Ni2LaGe [R-3m, #166] was studied in vdW-DF2 (remark: doubtful: the average over energy may be far from the value at the Fermi level itself, and can even change the other way), where its density of states within about 0.2 eV of the Fermi energy equals 0.734 states/eV per atom.
Within DFT-r2SCAN, AlCu3S4 [I-42m, #121] (under uniaxial strain of +1.5% in the [001] direction) is found to have a density of states within about 0.2 eV of the Fermi energy of 0.690 states/eV per atom, a ΔE vs. the undeformed cell of 0.598 meV/atom and a tension-positive uniaxial stress of 0.807 GPa.
Within DFT (LDA), WNi [P4/mmm] is found to have a density of states within about 0.2 eV of the Fermi energy of 0.861 states/eV per atom and a mean carrier speed at the Fermi energy of 4.278 10⁵ m/s.
Within DFT (LDA), MgScCu2 [Fm-3m] (-2% biaxial strain in the (111) plane) is found to have a density of states within about 0.2 eV of the Fermi energy of 0.708 states/eV per atom and a mean carrier speed at the Fermi energy of 4.676 10⁵ m/s.